First-principles data

Q: What does ωB97X-D3(BJ) give for gaseous SiO(OH)2⁻ (doublet, anion of: dihydroxooxosilicon)?
A: The shortest Si-O distance (center to ligand) is 1.561 Å, the longest Si-O distance (center to ligand) is 1.700 Å, the smallest O-Si-O angle is 101 degrees and the largest O-Si-O angle is 116 degrees.